Calculated properties

Compound & Symmetry & Method & Result \\
\hline
PtIr2Rh6 & C2/m, No. 12 & r2SCAN & Im ε_inter at ħω = 3 eV 15; Im ε_inter at ħω = 5 eV 3.9 \\
NbZrB4 & Immm, No. 71 & r2SCAN & EFG V_zz (Zr) 4.31 ×10²¹ V/m²; electric field gradient asymmetry η at the zirconium nucleus 0.15; absolute value of the nuclear quadrupole coupling constant of zirconium 18.4 MHz; max. NQR freq. (Zr) 5.48 MHz; EFG V_zz (Nb) 4.55 ×10²¹ V/m²; electric field gradient asymmetry η at the niobium nucleus 0.10 \\